Simulation summary

When Ni₅AsTe₂ (I4/mmm) is calculated with r²SCAN+rVV10 (remark: another defect is cheaper), the minimum anti-site pair energy is 1.06 eV. When Zr₆NiBi₂ (P-62m) is calculated with r²SCAN, the minimum anti-site pair energy is 2.10 eV. We ran r²SCAN on Fe₂Co₂Al (R-3m) (elements: metals) and found that its minimum anti-site pair energy is -0.10 eV. We ran r²SCAN+rVV10 on AuRhTe₄ (P2/m) and found that its minimum anti-site pair energy is 1.08 eV.